Simulation summary

Q: What does r²SCAN give for θ-CuAl<sub>2</sub> (I4/mcm, #140) (remark: not checked against measurements)?
A: The Fermi surface area summed over both spins is 39.1 Å⁻², the mean Fermi velocity is 12.1 ×10⁵ m/s and the density of states at the Fermi level is 0.313 states/(eV atom).

Task: estimate the TASK result for MgAg2Zn (Fm-3m) (remark: not checked against measurements).
Answer: Fermi surface area summed over both spins 34.3 Å⁻², mean Fermi velocity 15.2 ×10⁵ m/s and density of states at the Fermi level 0.235 states/(eV atom)

Task: estimate the r2SCAN+SOC result for ZrCo2Si2 (I4/mmm) (remark: not checked against measurements).
Answer: Fermi surface area summed over both spins 23.7 Å⁻², mean Fermi velocity 5.12 ×10⁵ m/s and density of states at the Fermi level 0.412 states/(eV atom)

Q: What does RPBE give for tetragonal In (I4/mmm, #139) (remark: not checked against measurements)?
A: The Fermi surface area summed over both spins is 38.1 Å⁻², the mean Fermi velocity is 15.1 ×10⁵ m/s and the density of states at the Fermi level is 0.475 states/(eV atom).

Q: What does r2SCAN+SOC give for hexagonal LaRh<sub>3</sub>Si<sub>2</sub> (P6/mmm, #191) (remark: not checked against measurements; the lattice has imaginary phonons at 295 K in one or more functionals)?
A: The Fermi surface area summed over both spins is 17.2 Å⁻², the mean Fermi velocity is 8.21 ×10⁵ m/s and the density of states at the Fermi level is 0.232 states/(eV atom).

Task: estimate the TASK result for 3C-Ag (remark: not checked against measurements).
Answer: Fermi surface area summed over both spins 36.0 Å⁻², mean Fermi velocity 16.2 ×10⁵ m/s and density of states at the Fermi level 0.242 states/(eV atom)

Q: What does RPBE give for hexagonal LiC<sub>6</sub> (P6/mmm, #191) (remark: not checked against measurements)?
A: The Fermi surface area summed over both spins is 23.8 Å⁻², the mean Fermi velocity is 8.06 ×10⁵ m/s and the density of states at the Fermi level is 0.184 states/(eV atom).

Task: estimate the GGA-PBEsol result for D022 Al3Ti (I4/mmm) (D022 structure) (remark: not checked against measurements).
Answer: Fermi surface area summed over both spins 21.3 Å⁻², mean Fermi velocity 5.29 ×10⁵ m/s and density of states at the Fermi level 0.420 states/(eV atom)